DFT results

crystal; theory; remark; zero-point energy change on adsorption (ΔZPE) [eV]; net QTAIM charge on the adsorbate [e]; ΔWF on adsorption, 1.47 nm² per adsorbate [eV]; highest harmonic wavenumber of the adsorbate [cm-1]
AlH3(N(CH3)3) adsorbed on Al-terminated D023-ZrAl3(110); rev-vdW-DF2; some starts fell apart, so it may be short-lived; 0.01; -1.15; -0.97; 3051